Compound, Symmetry, Theory, Plasma frequency [eV], Rms Fermi velocity [×10⁵ m/s], Resistivity times mean free path [×10⁻¹⁶ Ω m²]
Ir2ZnSi, Fm-3m, r2SCAN, 5.12, 6.85, 17.0